{"compound": "NiCo2Cd3", "space_group": "P4/mmm", "method": "PET-OMat-S (machine-learned potential)", "elastic constant C44 [GPa]": 76.83, "Poisson's ratio (Hill)": 0.387}
{"compound": "ScZrIn6", "space_group": "P4/mmm", "method": "PET-MAD-S 1.6 (machine-learned potential)", "formation energy from the elements [eV atom⁻¹]": -0.36}
{"compound": "Pt2CuIn", "space_group": "Cmmm", "method": "rev-vdW-DF2", "average DOS within approximately ±0.2 eV of the Fermi level [states/eV per atom]": 0.328, "average Fermi velocity [10⁵ m/s]": 7.513}
{"compound": "CaRh2GaSi", "space_group": "I4mm", "system": "at a pressure of 5 GPa", "method": "optB88-vdW", "average DOS within approximately ±0.2 eV of the Fermi level [states/eV per atom]": 0.417}